Calculations on laurionite (ClHOPb) with r²SCAN yield a one-dimensional rms displacement of Pb atoms at 298 K of 0.153 Å, a one-dimensional rms displacement of O atoms at 298 K of 0.136 Å, a one-dimensional rms displacement of H atoms at 298 K of 0.241 Å and a one-dimensional rms displacement of Cl atoms at 298 K of 0.155 Å. With r²SCAN, we obtain for NaO12Sb3Sr4 in #14 a one-dimensional rms displacement of Na atoms at 298 K of 0.081 Å, a one-dimensional rms displacement of Sr atoms at 298 K of 0.088 Å, a one-dimensional rms displacement of Sb atoms at 298 K of 0.057 Å and a one-dimensional rms displacement of O atoms at 298 K of 0.091 Å. With r2SCAN+rVV10, we obtain for ordered InSb0.125As0.875 in #216 a one-dimensional rms displacement of In atoms at 298 K of 0.117 Å, a one-dimensional rms displacement of Sb atoms at 298 K of 0.112 Å and a one-dimensional rms displacement of As atoms at 298 K of 0.108 Å. Calculations on AgScSe2 in #164 with r²SCAN yield a one-dimensional rms displacement of Ag atoms at 298 K of 0.170 Å, a one-dimensional rms displacement of Sc atoms at 298 K of 0.100 Å and a one-dimensional rms displacement of Se atoms at 298 K of 0.096 Å. Calculations on G-type La2O7Si2 with r²SCAN yield a one-dimensional rms displacement of La atoms at 298 K of 0.077 Å, a one-dimensional rms displacement of Si atoms at 298 K of 0.073 Å and a one-dimensional rms displacement of O atoms at 298 K of 0.102 Å. With r²SCAN, we obtain for Cu2FeGeS4 in #121 a one-dimensional rms displacement of Cu atoms at 298 K of 0.117 Å, a one-dimensional rms displacement of Fe atoms at 298 K of 0.099 Å, a one-dimensional rms displacement of Ge atoms at 298 K of 0.086 Å and a one-dimensional rms displacement of S atoms at 298 K of 0.092 Å. With r2SCAN+rVV10, we obtain for LaScSe6Y2 in #146 a one-dimensional rms displacement of La atoms at 298 K of 0.114 Å, a one-dimensional rms displacement of Y atoms at 298 K of 0.103 Å, a one-dimensional rms displacement of Sc atoms at 298 K of 0.104 Å and a one-dimensional rms displacement of Se atoms at 298 K of 0.115 Å. With r²SCAN, we obtain for CuZr3 in #123 a one-dimensional rms displacement of Zr atoms at 298 K of 0.083 Å and a one-dimensional rms displacement of Cu atoms at 298 K of 0.122 Å. Calculations on AsCaLaSe in #160 with r2SCAN+rVV10 yield a one-dimensional rms displacement of Ca atoms at 298 K of 0.096 Å, a one-dimensional rms displacement of La atoms at 298 K of 0.083 Å, a one-dimensional rms displacement of As atoms at 298 K of 0.086 Å and a one-dimensional rms displacement of Se atoms at 298 K of 0.092 Å. Calculations on C4H3AgN2O in P21/c with r2SCAN+rVV10 yield a one-dimensional rms displacement of Ag atoms at 298 K of 0.165 Å, a one-dimensional rms displacement of C atoms at 298 K of 0.131 Å, a one-dimensional rms displacement of O atoms at 298 K of 0.166 Å, a one-dimensional rms displacement of N atoms at 298 K of 0.131 Å and a one-dimensional rms displacement of H atoms at 298 K of 0.196 Å. With r²SCAN, we obtain for TmPtSb in F-43m a one-dimensional rms displacement of Tm atoms at 298 K of 0.070 Å, a one-dimensional rms displacement of Pt atoms at 298 K of 0.077 Å and a one-dimensional rms displacement of Sb atoms at 298 K of 0.069 Å. Calculations on ordered SrTe0.5Se0.5 in #166 with r2SCAN+rVV10 yield a one-dimensional rms displacement of Sr atoms at 298 K of 0.103 Å, a one-dimensional rms displacement of Te atoms at 298 K of 0.100 Å and a one-dimensional rms displacement of Se atoms at 298 K of 0.101 Å. With r2SCAN+rVV10, we obtain for LiSb2F7 in Pnma a one-dimensional rms displacement of Li atoms at 298 K of 0.131 Å, a one-dimensional rms displacement of Sb atoms at 298 K of 0.106 Å and a one-dimensional rms displacement of F atoms at 298 K of 0.151 Å. With r²SCAN, we obtain for Sc6TaO12 in R-3 a one-dimensional rms displacement of Sc atoms at 298 K of 0.079 Å, a one-dimensional rms displacement of Ta atoms at 298 K of 0.069 Å and a one-dimensional rms displacement of O atoms at 298 K of 0.087 Å. With r²SCAN, we obtain for CaPbSr in #62 a one-dimensional rms displacement of Sr atoms at 298 K of 0.126 Å, a one-dimensional rms displacement of Ca atoms at 298 K of 0.117 Å and a one-dimensional rms displacement of Pb atoms at 298 K of 0.111 Å. Calculations on KLa2NbO6 in #12 with r²SCAN yield a one-dimensional rms displacement of K atoms at 298 K of 0.111 Å, a one-dimensional rms displacement of La atoms at 298 K of 0.070 Å, a one-dimensional rms displacement of Nb atoms at 298 K of 0.066 Å and a one-dimensional rms displacement of O atoms at 298 K of 0.091 Å.